Computed values

When Hf2 O8 Si1 Ti1 (space group No. 6) is calculated with DFT (r2SCAN) (remark: doubtful), the electron effective mass is 1.72 m_e.

We ran DFT (PBE) on K1 Li1 Nb2 O6 (space group No. 155) and found that its electron effective mass is 0.48 m_e.

We ran DFT (PBE) on Ge2 N4 Si1 (space group No. 9) (at 8 GPa) and found that its electron effective mass is 0.34 m_e.

When ZrTiO4 (zirconium titanate) (space group No. 8) (+2% biaxial strain in the (001) plane) is calculated with DFT (LDA), the electron effective mass is 1.00 m_e.

We ran DFT (PBE) on Sn2Ge2SeTe3 (space group Cm) and found that its electron effective mass is 0.21 m_e.

We ran DFT (PBEsol) on Al1 B1 N2 (space group No. 115) (-0.5% biaxial strain in the (001) plane) and found that its electron effective mass is 0.43 m_e.

When Bi1 Cd1 F1 Sr1 (space group No. 129) (on the lattice of SrCdSbF) is calculated with DFT (LDA), the electron effective mass is 0.10 m_e.

When Cs2PbGeI6 (space group Fm-3m) (+3% biaxial strain in the (001) plane) is calculated with DFT (PBEsol), the electron effective mass is 0.14 m_e.

We ran revTPSS on Ag1 H8 Li3 N4 (space group No. 82) and found that its electron effective mass is 0.50 m_e.

When Bi4 Br1 O4 P1 (space group No. 12) is calculated with DFT (LDA) (remark: doubtful: the gap is so narrow that the bands may be inverted), the electron effective mass is 0.14 m_e.

When Al1 As3 Ga2 (space group No. 146) is calculated with PBE+D3(BJ), the electron effective mass is 0.06 m_e.

When LaScO3 (lanthanum scandium oxide) (space group No. 164) is calculated with WC, the electron effective mass is 1.71 m_e.

We ran DFT (PBEsol) on Sr2CdTeO6 (space group C2/m) (on the lattice of Sr2MgTeO6) and found that its electron effective mass is 0.41 m_e.

We ran DFT (LDA) on K3Cu3As2 (space group R-3m) (+3% biaxial strain in the (0001) plane) and found that its electron effective mass is 0.39 m_e.

When Hf1 O9 Pb3 Sn2 (space group No. 65) (on the lattice of Pb3HfTi2O9) is calculated with DFT (PBE) (remark: doubtful), the electron effective mass is 0.28 m_e.

When Cs1 H6 K1 O6 Sn1 (space group No. 146) (+3% biaxial strain in the (0001) plane) is calculated with GLLB-SC, the electron effective mass is 0.53 m_e.

We ran PBE+D3(BJ) on Al5 As2 P1 Sb2 (space group No. 8) (+2.4% uniaxial strain along [001]) (remark: doubtful) and found that its electron effective mass is 0.36 m_e.

We ran GFN1-xTB (tight binding) on W2Se3S (space group Cm) (remark: doubtful) and found that its electron effective mass is 0.70 m_e.

When Ba2 O6 Ti1 Zr1 (space group No. 123) (-0.5% uniaxial strain along [001]) is calculated with DFT (PBEsol) (remark: doubtful), the electron effective mass is 0.66 m_e.

When Li2GeTeO6 (space group R3) (-1.5% biaxial strain in the (11-20) plane) is calculated with PBE+D3(BJ), the electron effective mass is 0.54 m_e.

We ran DFT (PBEsol) on WSe3 (tungsten triselenide) (space group No. 14) (remark: doubtful: the gap is so narrow that the bands may be inverted) and found that its electron effective mass is 0.32 m_e.

We ran DFT (PBE) on Al1 In1 O6 Rb6 (space group No. 8) and found that its electron effective mass is 0.41 m_e.

We ran DFT (PBEsol) on Mg1 Ni1 O2 (space group No. 166) and found that its electron effective mass is 1.82 m_e.

Measurements on unstrained SiC (phase not stated) find an electron mass of 0.6 m_e (mean value). When 27R-carborundum (+1% biaxial strain in the (0001) plane) is calculated with DFT (r2SCAN), the electron effective mass is 0.39 m_e.

When NaLiBi2F12 (space group R-3m) is calculated with DFT (PBE), the electron effective mass is 1.07 m_e.

We ran DFT (PBE) on Hf1 O6 Sr2 Ti1 (space group No. 25) and found that its electron effective mass is 1.32 m_e.

We ran DFT (PBE) on Cl1 Cs2 I5 Sn1 (space group No. 107) and found that its electron effective mass is 0.29 m_e.

We ran DFT (PBEsol) on PbCdSSe (space group Pmm2) (remark: doubtful) and found that its electron effective mass is 0.44 m_e.

When Ga2 S1 Se1 (space group No. 187) is calculated with PBE+D3(BJ), the electron effective mass is 0.16 m_e.

We ran SCAN on Ga1 In1 N2 (space group No. 156) and found that its electron effective mass is 0.08 m_e.

When Mg3 N8 W2 Zn3 (space group No. 6) (+1.5% biaxial strain in the (001) plane) is calculated with DFT (PBEsol), the electron effective mass is 1.19 m_e.

We ran DFT (PBEsol) on O5 Ti1 W1 (space group No. 107) (remark: doubtful) and found that its electron effective mass is 0.37 m_e.